First-principles data

Calculations on monoclinic RhCu3Ag (space group Cm, no. 8) with r²SCAN yield a mean distance from Cu to its 12 nearest neighbours of 2.647 Å and a mean distance from Ag to its 12 nearest neighbours of 2.666 Å.
As measured, MgSnO3 (phase not stated) has an optical gap of 3.38 eV (film, direct allowed, spray-deposited from 1:1 Mg:Sn solution, annealed at 500 C, Tauc plot). Calculations on ilmenite-type MgSnO3 (space group R-3) with LDA yield a theoretical band gap of 2.8 eV.
With PBEsol, we obtain for monoclinic ordered ScAl0.5In0.5O3 (space group P21/c, no. 14) a lowest optical phonon at the zone centre (negative if imaginary) of 88.26 cm⁻¹, a mean electronic relative permittivity of 4.726 and a long-wavelength refractive index (mean over directions) of 2.174.
Calculations on trigonal Ba3SrTa2S9 (space group P-3m1, no. 164) with MACE-MPA-0 (machine-learned potential) yield a volume of 28 Å³ per atom.